DFT results

Calculations on the band of the symmetric C-H stretch of CH2 bonded to two C (one mode per cell) at the reacting site before the step O-Ru(EtCp)* + N2H4 → O-Ru(NHNH2)* + EtCpH (earlier: Ru(EtCp)(dmpd) binds at O-H and loses dmpd as Hdmpd; dmpd = 2,4-dimethylpentadienyl) on hydroxylated (101) face of α-cristobalite SiO2 with 4.9 OH nm⁻² present as single silanols (1.6 nm² cell) with rev-vdW-DF2 (remark: such values missed their lab check in r2SCAN+rVV10) yield a harmonic wavenumber of 2901 cm-1.